According to rev-vdW-DF2, the reaction H2O* + O* → 2 OH* on Ru(0001) precovered with 11.8 O per nm² (1.02 nm² of surface per periodic cell) (remark: not checked against measurements; the layer rearranges into a higher form than its reference, and a lower one may exist) has a reaction energy E$_{rxn}$, non-interacting separate adsorbates of 0.38 eV.
According to PBEsol, the band of the Si-O stretch of O bonded to Hf and Si (mixed with the Hf-O stretch of O bonded to Hf and Si; one mode per cell) at the reacting site before the step Hf-O-H* + SiCl4 → Hf-O-SiCl3* + HCl (earlier: HfCl4 binds at O-H and loses Cl as HCl, then H2O replaces the grafted group's Cl with OH, releasing HCl (three times)) on α-cristobalite SiO2(101) with 4.9 single silanols per nm² (1.6 nm² cell) (remark: not checked against measurements; rough, from few k-points) has an in-plane IR intensity per cell (x + y) of 33 km/mol.
According to RPBE//rev-vdW-DF2, the RuF5(a) + SiH3(a) → RuF4(a) + SiH3F(a) step at the ruthenium/silicon-terminated (110) plane of RuSi with the CsCl crystal structure (remark: this method puts whole depositions too far uphill) has a reaction energy E$_{rxn}$, non-interacting separate adsorbates of -0.92 eV.
At the a collision-limit estimate on ωB97M-V//PBE0-D3(BJ) level, the gas-phase reaction TiCl3(dmp) → TiCl3 + dmp (dmp: 3-dimethylaminopropyl) (remark: not checked against measurements; unsure, as CCSD(T) disagrees) shows an upper bound on log10(k∞/s⁻¹) at 200 °C of -7.2, an upper bound on log10(k∞/s⁻¹) at 300 °C of -2.3 and an upper bound on log10(k∞/s⁻¹) at 400 °C of 1.1.
At the transition-state theory on rev-vdW-DF2//r²SCAN+rVV10 level, the reaction [C4H10O3P]H* + Ru(EtCp)2 → [C4H10O3P]Ru(EtCp)* + EtCpH (Ru(EtCp)2 = bis(ethylcyclopentadienyl)ruthenium) at a full inhibitor layer of butylphosphonic acid (bound by BuPO3H2 + OH* → PC4H10O3* + H2O; 3.3 per nm²) on amorphous HfO$_2$ with 6.7×10¹⁴ OH/cm² (surface cell area 1.19 nm², p = 10 Pa) (remark: not checked against measurements; from a constrained structure, not a true saddle; one patch of a glass that a learned potential made; with estimated vibrations) shows a base-10 logarithm of the per-site net rate in s⁻¹ at 150 °C, assuming no competing reactions of -27.2, a base-10 logarithm of the per-site net rate in s⁻¹ at 250 °C, assuming no competing reactions of -22.4 and a base-10 logarithm of the per-site net rate in s⁻¹ at 350 °C, assuming no competing reactions of -19.1.
According to PBE0-D3(BJ)/SMD//B3LYP-D4, aqueous Al-O scission with H$_2$PO$_4$⁻ as the etching species (Al(OH)$_2$(H$_2$O)-OAl(OH)$_2$(H$_2$O) cluster for Al$_2$O$_3$) (1 M etchant, 3 extra explicit solvent waters, competing path to the lowest found, bond from metal to incoming group forms first) (remark: this method missed its lab check; the metal has fewer neighbors than in many solids, so may react far more easily than its film; the metal may hold too few waters; ωB97M-V's barriers on metals are below measured ones; forms with a further bridge, which can be much lower, were left out) has a free energy of activation ΔG$_{act}$ (25 °C, max. rise from reactants or any prior minimum) of 41.9 kJ mol⁻¹.
According to rev-vdW-DF2, CH$_2$C(O)CC(CH)O* dissociation to CH$_2$C(O)CC(C)O* + H* at the (110) surface of molybdenum has a C-H separation at the saddle point for the dissociating bond of 1.52 Å, an abs(ν$_{imag}$) at the TS, rigid slab of 1083 1/cm, a net Bader charge on the adsorbate in the activated complex of -2.73 e and a zero-point vibrational energy correction to the forward reaction barrier of -0.09 eV.
According to LAK on r²SCAN geometries, the O atom (of those within 4 Å) whose 1s level changes most at interstitial H (charge -1) in amorphous In-Ga-Zn oxide (In:Ga:Zn = 1:4:1) (remark: such values missed their lab check; a learned potential made the glass; some sites include a lasting rearrangement of the glass; most sites probably have a lower form) has a site-averaged magnitude of C_Q for ¹⁷O (8 sites) of 4.88 MHz, a smallest absolute ¹⁷O NQCC (C_Q) of 8 oxygen sites of 3.48 MHz, a highest absolute value of C_Q(¹⁷O) across 8 sites of 5.55 MHz and a standard deviation (1σ) of the magnitude of the ¹⁷O quadrupolar coupling constant C_Q over 8 sites of 0.64 MHz.
According to HSE06, an unsaturated bond on a Si atom bonded to three C atoms, close to the interface of Al$_2$O$_3$ on 4H-SiC(0001) (0.9 Å deep in 4H-SiC, interface 1, Si-face (0001) 4H-SiC/Al$_2$O$_3$) (remark: one site in one model; shallow levels aren't counted) has a stable charge state at the VBM of 4H-SiC of 1 e and an equilibrium defect charge with E$_F$ aligned to the bottom of the conduction band of 4H-SiC of -1 e.
According to LAK on r²SCAN geometries, a Ga atom (bonded to 4 O at 1.81 to 1.89 Å) (the higher in coupling of 2 such) in amorphous InGaZnO4 of low density (5.24 g/cm³) (defect-free, quenched sample 2) (remark: such values missed their lab check; a learned potential made the glass) has a ⁷¹Ga NMR quadrupolar coupling parameter C_Q of 15.6 MHz.
At the r²SCAN ΔSCF level, a Zn atom (neighbours O at 1.91, 1.93, 1.99 and 2.05 Å; nearest metal Ga at 2.87 Å) in amorphous In-Ga-Zn oxide (In:Ga:Zn = 1:3:6) (defect-free, quenched sample 4) (remark: not checked against measurements; a learned potential made the glass) shows a zinc 2p core-level binding energy minus its mean value in the film without defects of -0.37 eV.
At the transition-state theory on rev-vdW-DF2//r²SCAN+rVV10 level, the reaction C4H10O3P* + H2 → BuPO3H2 + H* at a full inhibitor layer of butylphosphonic acid (bound by BuPO3H2 + OH* → PC4H10O3* + H2O; 5.6 per nm²) on Cu$_2$O(100) with 5.6 bridging OH per 100 Å² (model for the native oxide on copper) (surface cell area 1.43 nm², p = 10 Pa) (remark: r2SCAN+rVV10 missed its lab check on layers' densities and losses; a higher saddle may lie on the way; a lower path may exist) shows a log10 k$_r$ (reverse reaction, k$_r$ in s⁻¹) at 250 °C of 4.5 and a log10 of the reactive sticking coefficient at 250 °C of -16.6.